Calculated properties

formula & symmetry & case & method & remark & result \\
\hline
Ta$_2$N & P$\bar{3}$m1 & freestanding 1.17 nm (01$\bar{1}$1) film, 15 atomic planes, Ta termination top and bottom, bulk-truncated d$_{12}$(Ta–N) = 0.18 Å, 300 K, I ∥ [2$\bar{1}$$\bar{1}$0] & r2SCAN meta-GGA & not checked against measurements & ballistic Landauer conductance per unit width at μ − E$_F$ = -0.2 eV 7.01 G₀/nm; ballistic Landauer conductance per unit width at μ − E$_F$ = -0.1 eV 8.19 G₀/nm; ballistic Landauer conductance per unit width at μ − E$_F$ = +0.1 eV 10.4 G₀/nm; ballistic Landauer conductance per unit width at μ − E$_F$ = +0.2 eV 10.8 G₀/nm \\
amorphous Ga-Zn mixed oxide with a molar Ga-to-Zn ratio of 1:5 & - & O atom (neighbours Ga at 1.83 Å (which has 4 O), Zn at 1.91 Å (4 O), Zn at 1.94 Å (4 O)), sample 5, generated by quenching, no defect introduced, smeared by 1 eV, energy axis anchored to the peak position measured for ZnO & r²SCAN with half a core hole & not checked against measurements; a learned potential made the glass & cross section at the 1st of 3 maxima in the O K-edge NEXAFS spectrum 0.77 Mb; maximum cross-section σ$_{max}$ of O K-edge absorption peak 2 of 3 1.14 Mb; O K-edge XAS peak height (absolute cross section, 3rd of 3 peaks) 0.65 Mb \\
decomposition of CH$_3$NCH$_2$* to CH$_3$NCH* and H* on the Sc/Si-terminated (010) surface of ScSi indexed with c < a < b & - & - & RPBE//rev-vdW-DF2 & not checked against measurements & reaction energy at infinite separation of the adsorbed species 0.30 eV \\
a-InGaZnO$_4$ terminated by OH at an areal density of 6.9 nm⁻² & - & band of the O-H stretch of hydrogen-bonded OH bonded to two Zn (one mode per cell) at the reacting site before the step O-SiH2(NEt2)* + H2O → O-SiH2(OH)* + HNEt2 (earlier: SiH2(NEt2)2 binds at O-H and loses NEt2 as HNEt2), 1.2 nm² surface cell & DFT (PBEsol) & not checked against measurements; one small patch, and a learned potential made the glass & out-of-plane IR intensity per cell 17 km/mol \\
bilayer of ZrSSe (S-Zr-Se from the bottom) on ZrSSe (Se-Zr-S from the bottom) sliding from AcB CbA to AcB AcB stacking & - & sites labeled bottom to top, uppercase for anions and lowercase for cations & r²SCAN+rVV10 & not checked against measurements & peak interlayer shear stress (out of AcB AcB stacking) 394 MPa \\
amorphous In-Ga-Zn oxide (In:Ga:Zn = 1:4:1) & - & Zn atom (neighbours O at 1.92, 1.92 and 1.93 Å; H at 1.67 Å; nearest metal Zn at 2.62 Å; 1.67 Å from the defect) at an O vacancy holding two H (charge +2; as one H on metal and a hydroxyl; the missing O was bonded to 1 In, 1 Ga and 2 Zn; nearest metals Zn at 1.9 Å, Zn at 2.0 Å, Ga at 2.2 Å, In at 2.4 Å and Ga at 3.5 Å) & HSE06 ΔSCF on r²SCAN geometries & not checked against measurements; a learned potential made the glass; the structure isn't a minimum in HSE06; without the cell's charged background, about 0.2 eV higher per unit of positive charge & Zn 2p binding energy relative to the average for zinc in the defect-free film 0.46 eV \\
a Ga vacancy near the interface of SiO2 on GaN(1-100) & - & 6.3 Å into the GaN from interface 1, at a site bonded to 4 N & r2SCAN meta-GGA & one site in one model; a metastable level in HSE06; the defect moves or rebonds away from this site; the same calculation in HSE06 missed its lab check & +3/+2 trap level above the GaN valence band edge 0.38 eV \\
rutile SnO2 & P42/mnm & Si on Sn's site, net spin 1 μB at charge +1 and 0 μB at charge 0 & DD-r²SCAN & the carrier changes its orbital on the way; such barriers missed their lab check, and real ones can be far lower & electron capture barrier E$_b$ (classical, CCD, initial charge state q = +1) 0.42 eV; E$_b$ (Marcus), electron capture, q = +1 0.45 eV; Marcus barrier for hole capture in charge state 0 0.00 eV \\
bare anatase TiO2(101) & - & ordered monolayer of the carboxylic acid C8H8O2 (R-COOH → RCOO* + H*, R = benzyl, H* on a surface anion), 3.45 molecules per nm², 2 per cell & BEEF-vdW on rev-vdW-DF2 geometries & this kind of calculation missed its lab check; such changes were mostly too negative & ΔWF upon coating (vacuum-level offset, band bending not included) -1.07 eV \\
octafluorocyclobutane adsorbed on bare Al(111) & - & not dissociated, surface concentration 0.91E14 cm-2 & r²SCAN+rVV10 & - & min. nonbonded d(F···Al), F in adsorbate, Al in surface 3.51 angstrom \\
a-InGaZnO (In:Ga:Zn = 2:1:2) & - & O atom (bonded to 2 In, 1 Ga and 1 Zn; 3.22 Å from the defect) at an O vacancy holding two H (charge 0; as two H on metals; the missing O was bonded to 3 In and 1 Zn; nearest metals In at 2.0 Å, Zn at 2.1 Å, In at 2.2 Å, In at 2.3 Å and Zn at 3.6 Å) & LAK on r²SCAN geometries & such values missed their lab check; a learned potential made the glass & NQCC C_Q for ¹⁷O 3.48 MHz \\
Os2Al3 & I4/mmm & free-standing 3.09 nm thick (101) film, 51 atomic layers, both faces Al-terminated and cut 0.59 Å above the next Al layer & PBEsol on rescaled r²SCAN geometries & functionals differ widely on its moments & maximum atomic magnetic moment 0.00 Bohr magnetons \\
orthorhombic PbZrO$_3$ & - & point defect Cu$_{i}$ & G0W0 from r²SCAN + r²SCAN relaxation energies & a lower state may be missing; less sure for a partly filled d or f shell; the carriers may be the host's own; the host's gap is unsure; not converged with the cell's size; not checked against measurements & triple donor level (+2/+3) above E$_v$ 0.90 eV; double donor level (+1/+2) above E$_v$ 1.47 eV; transition level (-1/+1) above E$_v$ 3.57 eV \\
CuBe & Pm$\bar{3}$m & tensile loading in the [111] direction, uniaxial stress state & r2SCAN meta-GGA & past the first instability in r2SCAN & Cauchy stress at 12.5% tensile strain 23.9 GPa; Cauchy stress at 15% tensile strain 25.8 GPa; Cauchy stress at 17.5% tensile strain 27.1 GPa; Cauchy stress at 20% tensile strain 27.9 GPa; Cauchy stress at 22.5% tensile strain 28.2 GPa; Cauchy stress at 25% tensile strain 28.3 GPa \\
alpha-Al2O3 & R-3c & La on Al's site next to interstitial Cu, charge +3, spin 1, about C1 symmetry, nucleus: O with 1 Cu at 1.87 Å, 3 Al at 1.89 to 2.11 Å and 1 La at 2.53 Å, 1.87 Å from the atom with the most spin & PBEsol on HSE06 geometries & - & ¹⁷O isotropic hyperfine coupling constant -13.8 MHz; uniaxial hyperfine constant b of the oxygen-17 nucleus (A∥ = a + 2b) -16.8 MHz; ¹⁷O NQCC -3.74 MHz; ∫(ρ↑ − ρ↓) dV over the atom's Voronoi cell 0.194 electrons \\
lone Ga ad-atom on Ag(111) & - & - & RPBE & the same calculation in r2SCAN+rVV10 missed its lab check on barriers & adatom migration barrier for hopping in the most favorable direction 0.029 eV \\
the first transition state in the aqueous cleavage of the Ge-Si bond of GeH2(SiH3)-SiH3 (a cluster model of SiGe) by OH⁻ & - & 2 further explicit waters, etchant at 1 mol/L, direct path with no adduct; at this point: Ge-O forms and Ge-Si breaks & ωB97M-V/SMD//B3LYP-D4 & - & Wiberg bond index of the Ge–Si bond to the leaving group 0.49; IAO partial charge of the central Ge 0.46 e; IAO charge q(Si) of the leaving atom -0.08 e; Wiberg bond index (WBI) for the incipient Ge–O bond 0.48 \\
short-circuited Mo(110)/Hf$_{0.5}$Zr$_{0.5}$O$_2$(001)/Mo(110) capacitor with a polar Pca2_1 film & - & sharp-interface monodomain model, 10 cation planes, ordered alloy supercell, Mo (bcc, Im-3m) strained to the film's in-plane cell, cubic fluorite reference for P & PBEsol on r²SCAN+rVV10 geometries & the same calculation in r2SCAN+rVV10 missed its lab check; includes any change in the interface's bonding & switching-induced shift of the electron injection barrier (P away from minus toward the electrode) 0.11 eV \\
non-crystalline SiO$_2$ with F, in reconstructed form & - & one impact of a neutral 15 eV Ar atom, incident along the normal, aimed at a point 0.1 Å from the highest atom, which is F, on a line that passes 0.10 Å from F 0.8 Å above the top and 1.02 Å from Si 0.4 Å below the top, slab at 0 K, depths below the host's highest atom, negative above it & r²SCAN molecular dynamics & the total energy wasn't well conserved; one trajectory, not a mean; a learned potential made the glass & increase in potential energy at t = 1.3 fs 0.00 eV; increase in potential energy at t = 8.9 fs 0.13 eV; increase in potential energy at t = 16.7 fs 1.90 eV; increase in potential energy at t = 24 fs 6.39 eV; increase in potential energy at t = 28.1 fs 6.40 eV; increase in potential energy at t = 69.5 fs 8.54 eV \\
aqueous cleavage of the Si-O bond of Si(CH=CH2)(CH3)2-OSiH3 (a cluster model of a silylated oxide or low-k film) by H3PO4 & - & with 3 extra water molecules treated explicitly, 1 mol L⁻¹ etchant, direct pathway involving no adduct & PBE0-D3(BJ)/SMD//B3LYP-D4 & this method missed its lab check & complexation free energy at 25 °C (reactant complex minus separated reactants) 21.9 kJ mol⁻¹; G(TS) − G(separated reactants) at 25 °C for forming Si-O, breaking Si-O and transferring 3 H 96.9 kJ mol⁻¹; ΔG(separated reactants → product complex) at 25 °C 10.0 kJ mol⁻¹ \\
MgZnO$_2$ (Pmc21) with 12.5% of the Mg sites occupied by Sb (2.6×10²¹ cm⁻³) & - & ordered alloy, periodic neutral dopants, undoped r2SCAN lattice, site symmetry m, no SOC & TASK on r²SCAN geometries & not checked against measurements; the host is distorted throughout the cell; another form is close in energy, and other methods may prefer it & mean energy of the majority-spin Sb p level in the conduction band (above the valence band edge) 5.22 eV; bottom of the majority-spin Sb p level in the conduction band (above the valence band edge) 4.14 eV; top of the majority-spin Sb p level in the conduction band (above the valence band edge) 6.78 eV; filling of the majority-spin Sb p level in the conduction band 0.0 %; share on Sb of the majority-spin Sb p level in the conduction band 41 % \\
baddeleyite-type HfO$_2$ & - & Cu$_{i}$–Sc$_{Hf}$ complex, total spin moment of 0 μB in the +2 charge state and 1 μB in the +1 charge state & DD-r²SCAN & - & total mass-weighted distortion ΔQ (+2/+1) 1.95 amu^½ Å; largest atomic displacement between the +2 and +1 charge states 0.11 angstrom \\
Mo(110), with half a layer of O in threefold hollows (2×1) & - & O atom (bonded to Mo, and to 3 Mo of the surface) of intact adsorbed MoOCl4, coverage 0.89 per nm² & PBEsol ΔSCF on r²SCAN+rVV10 geometries & not checked against measurements; partly dissociated, with a bond stretched by over 18%; at best metastable, as a reacted form is lower & O 1s BE shift (after adding the work function of the surface without adsorbates, reference: O attached to Mo in MoOCl$_4$ vapor) -2.96 eV \\
the reaction CH3N(CH3)CH2CH2NCH3* → CH3N(CH3)CH2CHNCH3* + H* on Al-terminated Ni2Al3(10-11) & - & - & harmonic transition-state theory on optB88-vdW//rev-vdW-DF2 & the same calculation in rev-vdW-DF2 missed its lab check on barriers & log10(k$_f$/s⁻¹) at 200 °C 1.0; log10(k$_f$/s⁻¹) at 300 °C 3.3; log10(k$_f$/s⁻¹) at 400 °C 4.9; log10 of the backward rate constant in site⁻¹ s⁻¹ at 300 °C and unit coverages -1.4 \\